DFT results

- Rb2HgSnSe4 (I-42m, tetragonal): r2SCAN theoretical band gap E_g 2.0 eV
- CsCuCdS2 (P3m1, trigonal): r²SCAN+rVV10 theoretical band gap E_g 0.7 eV